Relaxed structures from a DFT study of the reaction O-H* + GaMe3 → O-GaMe2* + CH4 (first ligand exchange) on hydroxylated anatase TiO2(001), with 4.7 terminal OH per nm²

They can include metastable forms and reference structures, such as a clean host or a free molecule. Learned potentials proposed many of the starting structures, and made any amorphous part.

A slab (C3GaH21O78Ti36), relaxed in r2SCAN+rVV10 with the first 63 atoms held:
139
Lattice="11.3252 0 0 0 11.3252 0 0 0 27.5" pbc="T T F"
H 8.209 0.358 6
H 1.219 0.565 6.51
H 5.074 3.08 6.616
O 7.602 0.597 6.709
H 11.316 2.146 6.725
O 0.296 0.587 6.818
O 3.492 0.589 6.821
H 3.692 1.567 6.768
H 7.426 2.144 6.76
O 11.254 3.138 6.788
O 4.137 3.077 6.883
O 7.269 3.125 6.881
O 0.017 5.879 7.621
O 3.733 5.895 7.627
O 7.56 5.909 7.598
O 11.28 9.149 7.622
O 3.805 9.166 7.598
O 7.571 9.197 7.658
Ti 11.31 4.165 8.206
Ti 3.755 10.856 8.22
Ti 7.536 10.867 8.233
Ti 3.772 4.221 8.28
Ti 7.527 4.213 8.252
Ti 11.322 10.812 8.269
Ti -0.001 7.499 8.414
Ti 3.772 7.538 8.405
Ti 7.549 7.511 8.417
O 5.666 11.151 8.643
O 1.909 3.917 8.657
O 9.411 4.004 8.693
O 9.453 11.131 8.65
O 5.644 4.198 8.778
O 5.663 7.532 8.775
O 9.434 7.519 8.785
O 1.884 7.566 8.78
O 1.871 10.9 8.752
O 3.765 3.738 10.233
O 7.541 3.722 10.218
O 11.323 3.737 10.187
O 7.551 11.246 10.197
O 11.315 11.25 10.237
O 3.781 11.277 10.204
O 3.774 7.502 10.328
O 7.546 7.479 10.333
O 11.324 7.494 10.337
Ti 1.874 3.714 10.639
Ti 9.431 3.734 10.633
Ti 5.655 11.305 10.639
Ti 9.438 11.298 10.65
Ti 5.659 3.75 10.664
Ti 1.887 7.501 10.727
Ti 5.658 7.518 10.728
Ti 9.437 7.509 10.728
Ti 1.89 11.271 10.658
O 1.876 1.839 11.058
O 5.665 1.846 11.059
O 9.434 1.844 11.06
O 1.883 5.615 11.093
O 5.657 5.631 11.125
O 9.435 5.617 11.103
O 1.894 9.389 11.119
O 5.66 9.404 11.093
O 9.427 9.398 11.096
O 5.635 11.285 12.601
O 9.442 11.296 12.637
O 1.867 3.722 12.672
O 5.669 3.721 12.693
O 9.431 3.725 12.68
O 1.888 7.512 12.669
O 5.66 7.517 12.701
O 9.429 7.509 12.687
O 1.881 11.295 12.658
Ti 1.883 9.414 13.041
Ti 5.651 9.408 13.032
Ti 9.433 9.414 13.029
Ti 5.64 1.824 13.078
Ti 1.875 1.861 13.11
Ti 9.43 1.863 13.098
Ti 1.887 5.613 13.095
Ti 5.666 5.584 13.123
Ti 9.446 5.6 13.123
O 3.767 9.414 13.439
O 7.542 9.426 13.423
O 11.32 9.389 13.43
O 7.546 1.81 13.502
O 3.755 1.853 13.534
O 0.002 5.603 13.537
O 3.783 5.613 13.529
O 11.311 1.814 13.555
O 7.546 5.624 13.572
O 5.658 1.392 14.959
O 1.903 6.043 14.985
O 1.878 9.417 14.995
O 9.429 9.41 14.975
O 5.659 9.467 14.981
O 1.875 1.707 15.098
O 9.404 1.699 15.092
O 5.642 5.756 15.12
O 9.456 5.86 15.069
Ti 7.543 9.402 15.34
Ti 11.316 9.407 15.35
Ti 3.769 9.428 15.361
Ti 3.783 1.414 15.515
Ti 7.531 1.373 15.457
Ti 11.32 1.44 15.533
Ti 7.562 6.046 15.534
Ti 0.02 6.098 15.509
Ti 3.776 6.092 15.489
O 7.516 7.742 16.089
O 3.818 7.77 16.117
O 7.59 11.044 16.135
O 11.289 11.092 16.103
O 11.305 7.795 16.15
O 3.725 11.056 16.163
O 7.141 2.53 16.836
O 4.108 2.5 16.88
O 0.274 5.034 16.894
O 3.424 4.969 16.904
O 11.272 2.508 17.024
H 3.875 3.47 16.977
H 0.152 4.042 16.975
H 7.503 4.009 16.95
O 7.652 5.005 17.005
H 6.205 2.516 17.118
H 2.505 4.994 17.224
H 10.672 2.416 17.782
H 9.53 7.224 18.439
H 8.946 2.925 18.752
H 7.927 7.852 18.863
H 10.28 4.118 18.969
Ga 7.988 5.283 19.14
C 8.692 7.122 19.133
H 5.43 5.605 19.157
C 9.298 3.794 19.318
H 5.817 3.892 19.378
C 6.117 4.909 19.645
H 9.062 7.384 20.128
H 9.397 3.482 20.361
H 5.977 5.012 20.724

A slab (C3GaH21O78Ti36), relaxed in r2SCAN+rVV10 with the first 63 atoms held:
139
Lattice="11.3252 0 0 0 11.3252 0 0 0 27.5" pbc="T T F"
H 8.209 0.358 6
H 1.219 0.565 6.51
H 5.074 3.08 6.616
O 7.602 0.597 6.709
H 11.316 2.146 6.725
O 0.296 0.587 6.818
O 3.492 0.589 6.821
H 3.692 1.567 6.768
H 7.426 2.144 6.76
O 11.254 3.138 6.788
O 4.137 3.077 6.883
O 7.269 3.125 6.881
O 0.017 5.879 7.621
O 3.733 5.895 7.627
O 7.56 5.909 7.598
O 11.28 9.149 7.622
O 3.805 9.166 7.598
O 7.571 9.197 7.658
Ti 11.31 4.165 8.206
Ti 3.755 10.856 8.22
Ti 7.536 10.867 8.233
Ti 3.772 4.221 8.28
Ti 7.527 4.213 8.252
Ti 11.322 10.812 8.269
Ti -0.001 7.499 8.414
Ti 3.772 7.538 8.405
Ti 7.549 7.511 8.417
O 5.666 11.151 8.643
O 1.909 3.917 8.657
O 9.411 4.004 8.693
O 9.453 11.131 8.65
O 5.644 4.198 8.778
O 5.663 7.532 8.775
O 9.434 7.519 8.785
O 1.884 7.566 8.78
O 1.871 10.9 8.752
O 3.765 3.738 10.233
O 7.541 3.722 10.218
O 11.323 3.737 10.187
O 7.551 11.246 10.197
O 11.315 11.25 10.237
O 3.781 11.277 10.204
O 3.774 7.502 10.328
O 7.546 7.479 10.333
O 11.324 7.494 10.337
Ti 1.874 3.714 10.639
Ti 9.431 3.734 10.633
Ti 5.655 11.305 10.639
Ti 9.438 11.298 10.65
Ti 5.659 3.75 10.664
Ti 1.887 7.501 10.727
Ti 5.658 7.518 10.728
Ti 9.437 7.509 10.728
Ti 1.89 11.271 10.658
O 1.876 1.839 11.058
O 5.665 1.846 11.059
O 9.434 1.844 11.06
O 1.883 5.615 11.093
O 5.657 5.631 11.125
O 9.435 5.617 11.103
O 1.894 9.389 11.119
O 5.66 9.404 11.093
O 9.427 9.398 11.096
O 1.89 11.289 12.647
O 5.646 11.287 12.602
O 9.435 11.299 12.637
O 1.87 3.723 12.669
O 5.66 3.731 12.694
O 9.441 3.732 12.68
O 1.885 7.501 12.695
O 5.653 7.522 12.696
O 9.441 7.516 12.682
Ti 1.884 9.405 13.041
Ti 5.654 9.413 13.029
Ti 9.437 9.419 13.027
Ti 1.88 1.842 13.108
Ti 5.648 1.832 13.077
Ti 9.441 1.867 13.1
Ti 1.883 5.585 13.111
Ti 5.654 5.594 13.125
Ti 9.447 5.605 13.113
O 3.77 9.441 13.436
O 7.545 9.44 13.422
O 11.322 9.444 13.429
O 7.546 1.832 13.502
O 11.314 1.834 13.549
O 3.769 1.862 13.52
O 0.007 5.63 13.546
O 7.548 5.639 13.547
O 3.765 5.634 13.559
O 5.663 1.395 14.961
O 1.898 1.593 15.044
O 1.883 9.375 14.993
O 5.658 9.426 14.981
O 9.432 9.369 14.976
O 9.401 1.679 15.075
O 1.881 5.761 15.107
O 5.657 5.782 15.096
O 9.449 5.884 15.052
Ti 7.547 9.407 15.335
Ti 11.318 9.419 15.347
Ti 3.772 9.41 15.352
Ti -0.001 1.431 15.535
Ti 3.78 1.386 15.492
Ti 7.54 1.385 15.451
Ti 3.767 6.045 15.542
Ti 0.005 6.067 15.536
Ti 7.553 6.065 15.505
O 0.006 7.74 16.109
O 3.796 7.722 16.104
O 7.506 7.744 16.089
O 7.586 11.045 16.123
O 11.3 11.04 16.13
O 3.746 11.019 16.158
O 4.023 2.491 16.847
O 7.162 2.566 16.822
O 0.037 2.477 16.929
H 3.855 3.468 16.994
H 7.547 4.051 16.977
O 7.675 5.05 17.008
H 6.225 2.542 17.088
H 0.018 3.466 17.062
O 3.772 5.023 17.07
O 11.216 5.04 17.054
H 10.587 5.255 17.76
H 4.221 5.326 17.876
H 9.593 7.419 18.096
H 9.104 3.265 18.797
H 8.148 8.172 18.761
H 5.545 6.363 18.898
C 8.864 7.363 18.91
Ga 7.976 5.601 19.055
H 5.607 4.592 19.213
C 6.036 5.567 19.471
C 9.117 4.056 19.551
H 10.161 4.33 19.731
H 9.407 7.564 19.838
H 8.749 3.613 20.479
H 5.815 5.747 20.525

A slab (C3GaH21O78Ti36), relaxed in r2SCAN+rVV10 with the first 63 atoms held:
139
Lattice="11.3252 0 0 0 11.3252 0 0 0 27.5" pbc="T T F"
H 8.209 0.358 6
H 1.219 0.565 6.51
H 5.074 3.08 6.616
O 7.602 0.597 6.709
H 11.316 2.146 6.725
O 0.296 0.587 6.818
O 3.492 0.589 6.821
H 3.692 1.567 6.768
H 7.426 2.144 6.76
O 11.254 3.138 6.788
O 4.137 3.077 6.883
O 7.269 3.125 6.881
O 0.017 5.879 7.621
O 3.733 5.895 7.627
O 7.56 5.909 7.598
O 11.28 9.149 7.622
O 3.805 9.166 7.598
O 7.571 9.197 7.658
Ti 11.31 4.165 8.206
Ti 3.755 10.856 8.22
Ti 7.536 10.867 8.233
Ti 3.772 4.221 8.28
Ti 7.527 4.213 8.252
Ti 11.322 10.812 8.269
Ti -0.001 7.499 8.414
Ti 3.772 7.538 8.405
Ti 7.549 7.511 8.417
O 5.666 11.151 8.643
O 1.909 3.917 8.657
O 9.411 4.004 8.693
O 9.453 11.131 8.65
O 5.644 4.198 8.778
O 5.663 7.532 8.775
O 9.434 7.519 8.785
O 1.884 7.566 8.78
O 1.871 10.9 8.752
O 3.765 3.738 10.233
O 7.541 3.722 10.218
O 11.323 3.737 10.187
O 7.551 11.246 10.197
O 11.315 11.25 10.237
O 3.781 11.277 10.204
O 3.774 7.502 10.328
O 7.546 7.479 10.333
O 11.324 7.494 10.337
Ti 1.874 3.714 10.639
Ti 9.431 3.734 10.633
Ti 5.655 11.305 10.639
Ti 9.438 11.298 10.65
Ti 5.659 3.75 10.664
Ti 1.887 7.501 10.727
Ti 5.658 7.518 10.728
Ti 9.437 7.509 10.728
Ti 1.89 11.271 10.658
O 1.876 1.839 11.058
O 5.665 1.846 11.059
O 9.434 1.844 11.06
O 1.883 5.615 11.093
O 5.657 5.631 11.125
O 9.435 5.617 11.103
O 1.894 9.389 11.119
O 5.66 9.404 11.093
O 9.427 9.398 11.096
O 5.664 11.291 12.621
O 9.431 11.293 12.637
O 1.876 3.719 12.673
O 5.667 3.723 12.692
O 9.426 3.723 12.678
O 1.875 7.51 12.668
O 5.658 7.517 12.696
O 9.434 7.508 12.687
O 1.883 11.288 12.654
Ti 1.879 9.41 13.037
Ti 5.66 9.413 13.028
Ti 9.431 9.414 13.029
Ti 5.673 1.84 13.098
Ti 1.879 1.856 13.105
Ti 9.434 1.863 13.098
Ti 1.872 5.609 13.093
Ti 5.664 5.593 13.121
Ti 9.43 5.598 13.124
O 3.77 9.393 13.427
O 7.545 9.384 13.425
O 11.318 9.382 13.43
O 3.773 1.819 13.528
O 7.559 1.814 13.531
O 11.315 1.808 13.54
O 3.77 5.615 13.523
O 11.318 5.588 13.54
O 7.537 5.614 13.57
O 5.674 1.577 15.033
O 1.887 6.045 14.987
O 1.88 9.41 14.99
O 5.659 9.48 14.978
O 9.431 9.453 14.979
O 1.882 1.698 15.068
O 9.433 1.714 15.089
O 5.624 5.804 15.101
O 9.446 5.875 15.063
Ti 3.771 9.419 15.338
Ti 7.544 9.399 15.343
Ti 11.318 9.405 15.346
Ti 3.778 1.423 15.492
Ti 7.557 1.413 15.527
Ti 11.318 1.435 15.529
Ti 0.002 6.091 15.508
Ti 3.764 6.1 15.468
Ti 7.549 6.051 15.549
O 3.806 7.777 16.112
O 7.526 7.778 16.119
O 11.295 7.795 16.146
O 0.015 11.092 16.107
O 3.724 11.079 16.103
O 7.567 11.075 16.119
O 0.22 5.014 16.89
O 3.413 4.95 16.873
O 0.014 2.468 17.049
O 3.899 2.46 16.977
O 7.436 2.452 17.036
H 3.775 3.462 16.96
H 0.072 4.031 17.01
O 7.584 5.021 16.956
H 7.561 4.032 17.077
H 2.483 4.981 17.16
H 0.476 2.17 17.85
H 6.844 2.206 17.763
H 5.817 0.112 18.037
H 5.433 4.201 18.705
H 1.795 1.122 18.846
H 4.428 10.679 18.801
C 5.135 0.181 18.889
Ga 4.21 1.924 19.033
H 1.822 2.888 19.199
C 2.267 1.916 19.438
C 5.322 3.489 19.527
H 5.733 0.014 19.789
H 6.324 3.2 19.855
H 4.863 4.036 20.354
H 2.046 1.709 20.487

A slab (C3GaH21O78Ti36), relaxed in r2SCAN+rVV10 with the first 63 atoms held:
139
Lattice="11.3252 0 0 0 11.3252 0 0 0 27.5" pbc="T T F"
H 8.209 0.358 6
H 1.219 0.565 6.51
H 5.074 3.08 6.616
O 7.602 0.597 6.709
H 11.316 2.146 6.725
O 0.296 0.587 6.818
O 3.492 0.589 6.821
H 3.692 1.567 6.768
H 7.426 2.144 6.76
O 11.254 3.138 6.788
O 4.137 3.077 6.883
O 7.269 3.125 6.881
O 0.017 5.879 7.621
O 3.733 5.895 7.627
O 7.56 5.909 7.598
O 11.28 9.149 7.622
O 3.805 9.166 7.598
O 7.571 9.197 7.658
Ti 11.31 4.165 8.206
Ti 3.755 10.856 8.22
Ti 7.536 10.867 8.233
Ti 3.772 4.221 8.28
Ti 7.527 4.213 8.252
Ti 11.322 10.812 8.269
Ti -0.001 7.499 8.414
Ti 3.772 7.538 8.405
Ti 7.549 7.511 8.417
O 9.453 11.131 8.65
O 5.666 11.151 8.643
O 1.91 3.917 8.657
O 9.411 4.004 8.693
O 5.644 4.198 8.778
O 5.663 7.532 8.775
O 9.434 7.519 8.785
O 1.884 7.566 8.78
O 1.871 10.9 8.752
O 3.765 3.738 10.233
O 7.541 3.722 10.218
O 11.323 3.737 10.187
O 7.551 11.246 10.197
O 11.315 11.25 10.237
O 3.781 11.277 10.204
O 3.774 7.502 10.328
O 7.546 7.479 10.333
O 11.324 7.494 10.337
Ti 1.874 3.714 10.639
Ti 9.431 3.734 10.633
Ti 5.655 11.305 10.639
Ti 9.438 11.298 10.65
Ti 5.659 3.75 10.664
Ti 1.887 7.501 10.727
Ti 5.658 7.518 10.728
Ti 9.437 7.51 10.728
Ti 1.89 11.271 10.658
O 1.876 1.839 11.058
O 5.665 1.846 11.06
O 9.434 1.844 11.06
O 1.883 5.615 11.093
O 5.657 5.632 11.125
O 9.435 5.617 11.103
O 1.894 9.389 11.119
O 5.66 9.404 11.093
O 9.427 9.398 11.096
O 1.873 11.285 12.645
O 5.662 11.295 12.629
O 9.433 11.292 12.637
O 1.879 3.715 12.673
O 5.662 3.724 12.692
O 9.427 3.723 12.678
O 1.885 7.504 12.685
O 5.656 7.523 12.688
O 9.431 7.511 12.682
Ti 1.876 9.405 13.036
Ti 5.661 9.416 13.026
Ti 9.43 9.415 13.028
Ti 1.869 1.844 13.099
Ti 5.664 1.85 13.101
Ti 9.427 1.867 13.096
Ti 1.878 5.594 13.108
Ti 5.668 5.602 13.118
Ti 9.435 5.604 13.122
O 3.768 9.408 13.428
O 7.544 9.385 13.426
O 11.317 9.371 13.43
O 3.77 1.815 13.53
O 7.551 1.804 13.533
O 11.309 1.815 13.53
O 3.773 5.61 13.532
O 11.323 5.591 13.548
O 7.543 5.604 13.558
O 1.873 1.624 15.045
O 1.898 5.922 15.039
O 9.438 5.922 15.044
O 1.882 9.465 14.991
O 5.655 9.455 14.978
O 9.429 9.453 14.981
O 5.662 1.66 15.057
O 9.43 1.719 15.086
O 5.642 5.891 15.064
Ti 3.77 9.442 15.334
Ti 7.544 9.404 15.345
Ti 11.316 9.401 15.346
Ti 3.768 1.434 15.494
Ti 7.55 1.425 15.527
Ti 11.308 1.423 15.519
Ti 3.776 6.118 15.477
Ti 7.552 6.072 15.535
Ti 11.322 6.074 15.524
O 0.003 7.792 16.14
O 3.76 7.791 16.106
O 7.534 7.796 16.138
O 3.787 11.093 16.124
O 7.534 11.086 16.119
O 11.306 11.086 16.109
H 3.784 3.5 16.943
O 0.04 5.021 16.921
O 3.743 5.016 16.95
O 7.561 5.019 16.925
O 0.08 2.451 17.041
O 3.734 2.49 16.976
O 7.494 2.451 17.047
H 0.028 4.032 17.05
H 7.557 4.03 17.055
H 3.17 5.209 17.705
H 0.587 2.087 17.783
H 7.004 2.121 17.817
H 1.891 0.202 17.936
H 5.654 0.777 18.553
C 2.045 0.595 18.944
Ga 3.447 1.997 19.029
H 1.997 4.161 19.091
H 1.079 0.925 19.342
C 5.32 1.447 19.352
H 5.964 2.332 19.405
H 2.348 11.069 19.56
C 2.851 3.778 19.663
H 3.654 4.519 19.656
H 5.449 0.906 20.292
H 2.507 3.697 20.697

A slab (H12O78Ti36), relaxed in r2SCAN+rVV10 with the first 63 atoms held:
126
Lattice="11.3252 0 0 0 11.3252 0 0 0 27.5" pbc="T T F"
H 8.209 0.358 6
H 1.219 0.565 6.51
H 5.074 3.08 6.616
O 7.602 0.597 6.709
H 11.316 2.146 6.725
O 0.296 0.587 6.818
O 3.492 0.589 6.821
H 3.692 1.567 6.768
H 7.426 2.144 6.76
O 11.254 3.138 6.788
O 4.137 3.077 6.883
O 7.269 3.125 6.881
O 0.017 5.879 7.621
O 3.733 5.895 7.627
O 7.56 5.909 7.598
O 11.28 9.149 7.622
O 3.805 9.166 7.598
O 7.571 9.197 7.658
Ti 11.31 4.165 8.206
Ti 3.755 10.856 8.22
Ti 7.536 10.867 8.233
Ti 3.772 4.221 8.28
Ti 7.527 4.213 8.252
Ti 11.322 10.812 8.269
Ti -0.001 7.499 8.414
Ti 3.772 7.538 8.405
Ti 7.549 7.511 8.417
O 9.453 11.131 8.65
O 5.666 11.151 8.643
O 1.91 3.917 8.657
O 9.411 4.004 8.693
O 5.644 4.198 8.778
O 5.663 7.532 8.775
O 9.434 7.519 8.785
O 1.884 7.566 8.78
O 1.871 10.9 8.752
O 3.765 3.738 10.233
O 7.541 3.722 10.218
O 11.323 3.737 10.187
O 7.551 11.246 10.197
O 11.315 11.25 10.237
O 3.781 11.277 10.204
O 3.774 7.502 10.328
O 7.546 7.479 10.333
O 11.324 7.494 10.337
Ti 1.874 3.714 10.639
Ti 9.431 3.734 10.633
Ti 5.655 11.305 10.639
Ti 9.438 11.298 10.65
Ti 5.659 3.75 10.664
Ti 1.887 7.501 10.727
Ti 5.658 7.518 10.728
Ti 9.437 7.51 10.728
Ti 1.89 11.271 10.658
O 1.876 1.839 11.058
O 5.665 1.846 11.06
O 9.434 1.844 11.06
O 1.883 5.615 11.093
O 5.657 5.632 11.125
O 9.435 5.617 11.103
O 1.894 9.389 11.119
O 5.66 9.404 11.093
O 9.427 9.398 11.096
O 1.89 11.292 12.647
O 5.656 11.304 12.636
O 9.432 11.282 12.607
O 1.88 3.724 12.672
O 5.655 3.738 12.693
O 9.438 3.725 12.682
O 1.882 7.502 12.695
O 5.669 7.529 12.678
O 9.435 7.505 12.695
Ti 1.888 9.407 13.039
Ti 5.663 9.428 13.029
Ti 9.433 9.403 13.029
Ti 1.88 1.842 13.113
Ti 9.434 1.831 13.078
Ti 5.651 1.865 13.107
Ti 1.889 5.587 13.106
Ti 5.667 5.622 13.112
Ti 9.429 5.578 13.119
O 3.775 9.431 13.426
O 7.55 9.428 13.428
O 11.322 9.438 13.427
O 7.54 1.837 13.509
O 11.316 1.852 13.523
O 3.767 5.642 13.525
O 3.773 1.842 13.556
O 0 5.644 13.555
O 7.556 5.622 13.563
O 9.42 1.39 14.961
O 5.644 5.965 15.032
O 1.886 9.401 14.984
O 5.661 9.374 14.978
O 9.438 9.396 14.982
O 1.859 1.593 15.051
O 5.685 1.667 15.083
O 9.446 5.739 15.119
O 1.902 5.765 15.103
Ti 3.777 9.424 15.345
Ti 11.324 9.404 15.343
Ti 7.548 9.384 15.352
Ti 3.76 1.428 15.539
Ti 7.549 1.369 15.468
Ti 11.299 1.375 15.495
Ti 11.31 6.038 15.516
Ti 3.768 6.097 15.491
Ti 7.534 6.051 15.548
O 0.017 7.713 16.086
O 3.741 7.763 16.121
O 7.578 7.75 16.146
O 3.789 11.045 16.138
O 7.514 11.027 16.134
O 0.01 11.01 16.159
O 3.709 2.467 16.947
O 7.921 2.52 16.855
O 11.028 2.467 16.861
H 11.19 3.449 16.983
H 3.75 3.46 17.022
H 7.494 4.039 17.012
O 0.076 4.984 17.042
O 4 5.023 16.98
O 7.317 5.021 16.972
H 8.86 2.511 17.12
H 4.893 5.077 17.356
H 0.768 5.177 17.686

A slab (C2GaH17O78Ti36), relaxed in r2SCAN+rVV10 with the first 63 atoms held:
134
Lattice="11.3252 0 0 0 11.3252 0 0 0 27.5" pbc="T T F"
H 8.209 0.358 6
H 1.219 0.565 6.51
H 5.074 3.08 6.616
O 7.602 0.597 6.709
H 11.316 2.146 6.725
O 0.296 0.587 6.818
O 3.492 0.589 6.821
H 3.692 1.567 6.768
H 7.426 2.144 6.76
O 11.254 3.138 6.788
O 4.137 3.077 6.883
O 7.269 3.125 6.881
O 0.017 5.879 7.621
O 3.733 5.895 7.627
O 7.56 5.909 7.598
O 11.28 9.149 7.622
O 3.805 9.166 7.598
O 7.571 9.197 7.658
Ti 11.31 4.165 8.206
Ti 3.755 10.856 8.22
Ti 7.536 10.867 8.233
Ti 3.772 4.221 8.28
Ti 7.527 4.213 8.252
Ti 11.322 10.812 8.269
Ti -0.001 7.499 8.414
Ti 3.772 7.538 8.405
Ti 7.549 7.511 8.417
O 5.666 11.151 8.643
O 1.909 3.917 8.657
O 9.411 4.004 8.693
O 9.453 11.131 8.65
O 5.644 4.198 8.778
O 5.663 7.532 8.775
O 9.434 7.519 8.785
O 1.884 7.566 8.78
O 1.871 10.9 8.752
O 3.765 3.738 10.233
O 7.541 3.722 10.218
O 11.323 3.737 10.187
O 7.551 11.246 10.197
O 11.315 11.25 10.237
O 3.781 11.277 10.204
O 3.774 7.502 10.328
O 7.546 7.479 10.333
O 11.324 7.494 10.337
Ti 1.874 3.714 10.639
Ti 9.431 3.734 10.633
Ti 5.655 11.305 10.639
Ti 9.438 11.298 10.65
Ti 5.659 3.75 10.664
Ti 1.887 7.501 10.727
Ti 5.658 7.518 10.728
Ti 9.437 7.509 10.728
Ti 1.89 11.271 10.658
O 1.876 1.839 11.058
O 5.665 1.846 11.059
O 9.434 1.844 11.06
O 1.883 5.615 11.093
O 5.657 5.631 11.125
O 9.435 5.617 11.103
O 1.894 9.389 11.119
O 5.66 9.404 11.093
O 9.427 9.398 11.096
O 5.654 11.286 12.608
O 9.418 11.295 12.636
O 1.875 3.721 12.669
O 5.65 3.722 12.693
O 9.443 3.721 12.682
O 1.875 7.513 12.663
O 5.667 7.516 12.698
O 9.433 7.508 12.686
O 1.893 11.295 12.662
Ti 1.878 9.417 13.037
Ti 5.667 9.408 13.032
Ti 9.423 9.411 13.031
Ti 5.672 1.827 13.089
Ti 1.876 1.869 13.099
Ti 9.407 1.856 13.11
Ti 1.876 5.619 13.087
Ti 5.673 5.586 13.121
Ti 9.441 5.594 13.123
O 3.771 9.388 13.429
O 7.543 9.404 13.432
O 11.318 9.397 13.424
O 0 1.793 13.544
O 3.754 1.828 13.542
O 7.542 1.855 13.52
O 0.003 5.592 13.535
O 3.775 5.617 13.52
O 7.546 5.611 13.57
O 5.647 1.422 14.983
O 1.896 6.08 14.971
O 1.88 9.394 14.988
O 9.434 9.415 14.976
O 5.654 9.476 14.985
O 9.423 1.648 15.075
O 1.882 1.784 15.128
O 5.63 5.781 15.108
O 9.465 5.871 15.064
Ti 3.771 9.406 15.337
Ti 11.314 9.402 15.343
Ti 7.545 9.392 15.367
Ti 3.778 1.416 15.489
Ti 7.526 1.38 15.547
Ti 11.322 1.433 15.502
Ti 7.563 6.036 15.545
Ti 0.019 6.098 15.505
Ti 3.769 6.087 15.457
O 3.819 7.765 16.114
O 7.524 7.752 16.137
O 0.004 11.087 16.092
O 3.691 11.079 16.103
O 11.302 7.792 16.155
O 7.593 11.012 16.183
O 3.375 4.891 16.817
O 7.244 2.414 16.933
O 0.315 5.015 16.879
O 7.624 4.959 16.923
O 4.169 2.482 16.969
O 11.172 2.509 17.011
H 3.876 3.452 16.964
H 0.123 4.035 16.977
H 7.518 3.964 16.964
H 2.428 4.9 17.059
H 10.371 2.404 17.54
H 5.548 11.043 17.916
Ga 5.768 2.244 18.235
H 5.495 4.755 18.619
C 5.68 0.376 18.772
H 6.602 0.09 19.281
C 5.723 3.9 19.254
H 4.847 0.224 19.46
H 6.691 4.082 19.725
H 4.967 3.833 20.038

A slab (C2GaH17O78Ti36), relaxed in r2SCAN+rVV10 with the first 63 atoms held:
134
Lattice="11.3252 0 0 0 11.3252 0 0 0 27.5" pbc="T T F"
H 8.209 0.358 6
H 1.219 0.565 6.51
H 5.074 3.08 6.616
O 7.602 0.597 6.709
H 11.316 2.146 6.725
O 0.296 0.587 6.818
O 3.492 0.589 6.821
H 3.692 1.567 6.768
H 7.426 2.144 6.76
O 11.254 3.138 6.788
O 4.137 3.077 6.883
O 7.269 3.125 6.881
O 0.017 5.879 7.621
O 3.733 5.895 7.627
O 7.56 5.909 7.598
O 11.28 9.149 7.622
O 3.805 9.166 7.598
O 7.571 9.197 7.658
Ti 11.31 4.165 8.206
Ti 3.755 10.856 8.22
Ti 7.536 10.867 8.233
Ti 3.772 4.221 8.28
Ti 7.527 4.213 8.252
Ti 11.322 10.812 8.269
Ti -0.001 7.499 8.414
Ti 3.772 7.538 8.405
Ti 7.549 7.511 8.417
O 5.666 11.151 8.643
O 1.909 3.917 8.657
O 9.411 4.004 8.693
O 9.453 11.131 8.65
O 5.644 4.198 8.778
O 5.663 7.532 8.775
O 9.434 7.519 8.785
O 1.884 7.566 8.78
O 1.871 10.9 8.752
O 3.765 3.738 10.233
O 7.541 3.722 10.218
O 11.323 3.737 10.187
O 7.551 11.246 10.197
O 11.315 11.25 10.237
O 3.781 11.277 10.204
O 3.774 7.502 10.328
O 7.546 7.479 10.333
O 11.324 7.494 10.337
Ti 1.874 3.714 10.639
Ti 9.431 3.734 10.633
Ti 5.655 11.305 10.639
Ti 9.438 11.298 10.65
Ti 5.659 3.75 10.664
Ti 1.887 7.501 10.727
Ti 5.658 7.518 10.728
Ti 9.437 7.509 10.728
Ti 1.89 11.271 10.658
O 1.876 1.839 11.058
O 5.665 1.846 11.059
O 9.434 1.844 11.06
O 1.883 5.615 11.093
O 5.657 5.631 11.125
O 9.435 5.617 11.103
O 1.894 9.389 11.119
O 5.66 9.404 11.093
O 9.427 9.398 11.096
O 5.655 11.286 12.608
O 9.418 11.295 12.636
O 1.875 3.721 12.669
O 5.65 3.722 12.693
O 9.443 3.721 12.682
O 1.875 7.513 12.663
O 5.667 7.515 12.698
O 9.433 7.508 12.686
O 1.892 11.295 12.662
Ti 1.879 9.417 13.038
Ti 5.667 9.408 13.032
Ti 9.423 9.411 13.031
Ti 5.672 1.827 13.089
Ti 1.876 1.868 13.1
Ti 9.406 1.856 13.111
Ti 1.877 5.619 13.087
Ti 5.673 5.586 13.121
Ti 9.442 5.594 13.122
O 3.771 9.389 13.43
O 7.543 9.404 13.432
O 11.318 9.396 13.425
O -0.001 1.794 13.546
O 3.753 1.828 13.542
O 7.541 1.855 13.521
O 0.003 5.592 13.534
O 3.776 5.617 13.52
O 7.546 5.611 13.569
O 5.647 1.423 14.983
O 1.896 6.081 14.97
O 1.881 9.396 14.989
O 9.433 9.417 14.977
O 5.655 9.471 14.984
O 9.422 1.647 15.077
O 1.883 1.781 15.128
O 5.631 5.781 15.108
O 9.466 5.873 15.063
Ti 3.772 9.405 15.338
Ti 11.314 9.402 15.343
Ti 7.545 9.39 15.367
Ti 3.779 1.415 15.49
Ti 7.524 1.379 15.549
Ti 11.321 1.433 15.503
Ti 7.564 6.035 15.543
Ti 0.019 6.099 15.504
Ti 3.769 6.087 15.456
O 3.818 7.764 16.114
O 7.525 7.751 16.137
O 0.003 11.086 16.094
O 3.697 11.078 16.108
O 11.302 7.793 16.155
O 7.587 11.011 16.184
O 3.374 4.888 16.814
O 7.238 2.409 16.938
O 0.314 5.014 16.878
O 7.629 4.955 16.918
O 4.168 2.478 16.971
O 11.175 2.509 17.012
H 3.877 3.448 16.964
H 0.122 4.035 16.976
H 7.517 3.96 16.963
H 2.428 4.897 17.056
H 10.38 2.4 17.549
Ga 5.766 2.252 18.247
H 4.821 11.214 18.397
H 5.522 4.777 18.584
H 6.581 11.18 18.558
C 5.678 0.398 18.837
C 5.711 3.926 19.237
H 6.662 4.097 19.744
H 5.574 0.365 19.923
H 4.923 3.881 19.992
